According to LDA+U, CaCdV2O7 (C2) (remark: doubtful: it includes the strain energy of another functional's geometry) has an excess enthalpy over a mechanical mixture of C2/m Ca2V2O7 and C2/m Cd2V2O7 of 2.187 meV atom⁻¹.